DFT results

Compound & Case & Theory & Remark & Result \\
\hline
a-HfO2 with a surface OH coverage of 6.7 per nm² & reaction [C3H7O]* + HfCl4 → Cl* + [C3H7O]HfCl3 at a full inhibitor layer of isopropanol (bound by iPrOH + OH* → C3H7O* + H2O; 5.0 per nm²), supercell area of 1.19 nm² & HSE06-D3(BJ)//r2SCAN+rVV10 & not checked against measurements; one patch of a glass that a learned potential made; other bonds change too & ΔE, separated reactants → adsorbed products -0.79 eV; net reaction energy with reactants and products at infinite separation 0.08 eV \\
Si(100)-2×1 fully covered by H–Si–Si–OH dimers with the same orientation along the row & reaction Si-H* + MoCl5 → Si-MoCl4* + HCl, supercell area of 1.18 nm² & HSE06-D3(BJ)//r2SCAN+rVV10 & not checked against measurements & ΔE, separated reactants → adsorbed products -0.71 eV \\
Ru(0001) (clean surface) & reaction Ru(tmm)(CO)3 → Ru(tmm)(CO)2* + CO* (Ru(tmm)(CO)3 = tricarbonyl(trimethylenemethane)ruthenium) at a full inhibitor layer of benzoic acid (bound by PhCOOH → C7H5O2* + ½ H2; 1.9 per nm²), supercell area of 1.57 nm² & r2SCAN+rVV10 & not checked against measurements; the inhibitors move aside, over an unknown barrier & ΔE, separated reactants → adsorbed products -0.88 eV \\
Si0.5Ge0.5(100)-(2×1), with one H on each dimer atom & reaction Ge-H* + SiH3Cl → Ge-SiH3* + HCl, 1.22 nm² cell & ωB97M-V//r2SCAN+rVV10 & not checked against measurements; one random arrangement of the alloy & ΔE, separated reactants → adsorbed products 0.31 eV; net reaction energy with reactants and products at infinite separation 0.51 eV; desorption energy E_des of the gas-phase product 0.20 eV \\